crystal & symmetry & case & functional & surface energy [J/m2] \\
\hline
Mg3Y3PtPd2 & P-62m & (10-10) surface, 19.0 Å film & PET-OMat-S (machine-learned potential) & 1.00 \\
RhCu3Ga3 & P63/m & (0001) surface, 8.2 Å film & DFT-PBEsol & 1.23 \\
ordered WGe0.5Si1.5 & P21/m & (0 0 1) slab, film thickness 7.9 Å & DFT-r2SCAN & 2.34 \\
Ca2Mg5Y & I4/mmm & (1 0 0) slab, film thickness 13.3 Å & r²SCAN+D3(BJ)-ATM & 0.83 \\